{"formula": "substrate-free ZrO2 film with a thickness of 8 cation layers, cut parallel to the (011) plane of the polar Pca21 crystal", "case": "polarization along c, 1 F⁻ adsorbed on the positive surface and 1 H⁺ on the negative surface per 38 Å² cell", "xc": "HSE06 on r²SCAN+rVV10 geometries", "remark": "this method missed its lab check; sensitive to the arrangement of H; the k-mesh can miss a band edge", "ionization energy (IE) from the bulk VBM at the face with positive polarization charge [eV]": 9.34, "bulk-referenced ionization potential of the negatively polarized surface [eV]": 6.77}